{"formula": "Sr₅Ca₂Sn₃N₂", "sg": "Cmmm", "xc": "DFT-r2SCAN", "states at Fermi level with spin-orbit coupling [per eV per atom]": 0.10}
{"formula": "TmPtAl", "sg": "Pnma", "xc": "DFT-r2SCAN", "states at Fermi level with spin-orbit coupling [per eV per atom]": 0.39}
{"formula": "Sr₂Pt₃AgSn₄", "sg": "P-4m2", "xc": "DFT-r2SCAN", "states at Fermi level with spin-orbit coupling [per eV per atom]": 0.41}
{"formula": "Pd5Pt2Cu5", "sg": "C2/m", "xc": "DFT-r2SCAN", "states at Fermi level with spin-orbit coupling [per eV per atom]": 0.73}
{"formula": "CrMnNi4Sn2", "sg": "R-3m", "xc": "DFT-r2SCAN", "states at Fermi level with spin-orbit coupling [per eV per atom]": 0.56}
{"formula": "CaW2Al4", "sg": "I4/mmm", "xc": "DFT-r2SCAN", "states at Fermi level with spin-orbit coupling [per eV per atom]": 0.50, "cohesive energy with spin-orbit coupling [eV/atom]": 4.71}
{"formula": "InTaSe₄", "sg": "C2/m", "xc": "r2SCAN+rVV10", "states at Fermi level with spin-orbit coupling [per eV per atom]": 0.04}
{"formula": "Pu5Si3", "sg": "I4/mcm", "xc": "DFT-r2SCAN", "states at Fermi level with spin-orbit coupling [per eV per atom]": 1.65}
{"formula": "ordered Hf₀.₅Zr₄.₅In", "sg": "P4/mmm", "xc": "DFT-r2SCAN", "states at Fermi level with spin-orbit coupling [per eV per atom]": 0.85}
{"formula": "Zr₂Ta₃Ru", "sg": "P6₃/mmc", "xc": "DFT-r2SCAN", "states at Fermi level with spin-orbit coupling [per eV per atom]": 0.51, "cohesive energy with spin-orbit coupling [eV/atom]": 6.91}
{"formula": "WCoNi2", "sg": "Cmcm", "xc": "DFT-r2SCAN", "states at Fermi level with spin-orbit coupling [per eV per atom]": 0.50, "cohesive energy with spin-orbit coupling [eV/atom]": 5.31}
{"formula": "Cs₂KTl₂Br₇", "sg": "I4/mmm", "xc": "r2SCAN+rVV10", "states at Fermi level with spin-orbit coupling [per eV per atom]": 0.19}
{"formula": "Ta3W2", "sg": "I4/mmm", "xc": "DFT-r2SCAN", "states at Fermi level with spin-orbit coupling [per eV per atom]": 0.86, "cohesive energy with spin-orbit coupling [eV/atom]": 7.63}
{"formula": "SrAg6Au6", "sg": "Immm", "xc": "DFT-r2SCAN", "states at Fermi level with spin-orbit coupling [per eV per atom]": 0.26}
{"formula": "Sc₂MnSn₂", "sg": "C2/m", "xc": "DFT-r2SCAN", "states at Fermi level with spin-orbit coupling [per eV per atom]": 0.43}
{"formula": "Ta2NbRh", "sg": "Ama2", "xc": "DFT-r2SCAN", "states at Fermi level with spin-orbit coupling [per eV per atom]": 0.43, "cohesive energy with spin-orbit coupling [eV/atom]": 7.01}
{"formula": "Tl₅Mg₃Cl₁₂", "sg": "P-62m", "xc": "r2SCAN+rVV10", "states at Fermi level with spin-orbit coupling [per eV per atom]": 0.25}
{"formula": "Ti4Ta2Nb", "sg": "P-1", "xc": "DFT-r2SCAN", "states at Fermi level with spin-orbit coupling [per eV per atom]": 1.42, "cohesive energy with spin-orbit coupling [eV/atom]": 5.65}
{"formula": "Pd₃ZnSb₈", "sg": "R-3", "xc": "DFT-r2SCAN", "states at Fermi level with spin-orbit coupling [per eV per atom]": 0.49}
{"formula": "Ba₃AgBi₆Se₁₃", "sg": "P2₁/m", "xc": "r2SCAN+rVV10", "states at Fermi level with spin-orbit coupling [per eV per atom]": 0.28}
{"formula": "Cu2Au4Zn3", "sg": "C2/m", "xc": "DFT-r2SCAN", "states at Fermi level with spin-orbit coupling [per eV per atom]": 0.27}
{"formula": "Sc₂NiIr", "sg": "P4/mmm", "xc": "DFT-r2SCAN", "states at Fermi level with spin-orbit coupling [per eV per atom]": 0.53, "cohesive energy with spin-orbit coupling [eV/atom]": 5.53}
{"formula": "YHf₂Zr₃N₆", "sg": "C2/m", "xc": "DFT-r2SCAN", "states at Fermi level with spin-orbit coupling [per eV per atom]": 0.30, "cohesive energy with spin-orbit coupling [eV/atom]": 7.05}
{"formula": "Hf₂VFeAl₂", "sg": "Amm2", "xc": "DFT-r2SCAN", "states at Fermi level with spin-orbit coupling [per eV per atom]": 0.71, "cohesive energy with spin-orbit coupling [eV/atom]": 5.09}
{"formula": "La₆IrAg₂", "sg": "P2₁/c", "xc": "DFT-r2SCAN", "states at Fermi level with spin-orbit coupling [per eV per atom]": 1.08}
{"formula": "SrPtAuGa₂", "sg": "P4/nmm", "xc": "DFT-r2SCAN", "states at Fermi level with spin-orbit coupling [per eV per atom]": 0.48}
{"formula": "Hf₂FeGa", "sg": "P4/mmm", "xc": "DFT-r2SCAN", "states at Fermi level with spin-orbit coupling [per eV per atom]": 0.43}
{"formula": "RhHf₂N₂", "sg": "I4/mmm", "xc": "DFT-r2SCAN", "states at Fermi level with spin-orbit coupling [per eV per atom]": 0.26, "cohesive energy with spin-orbit coupling [eV/atom]": 7.01}
{"formula": "BaSn2Ge2", "sg": "I4/mmm", "xc": "DFT-r2SCAN", "states at Fermi level with spin-orbit coupling [per eV per atom]": 0.35}
{"formula": "In8Ga5Sn", "sg": "I-4", "xc": "DFT-r2SCAN", "states at Fermi level with spin-orbit coupling [per eV per atom]": 0.42}
{"formula": "Mn₃ReO₆", "sg": "P1", "xc": "r2SCAN+U", "states at Fermi level with spin-orbit coupling [per eV per atom]": 0.06}
{"formula": "BaPdSb", "sg": "I4₁md", "xc": "r2SCAN+rVV10", "states at Fermi level with spin-orbit coupling [per eV per atom]": 0.53}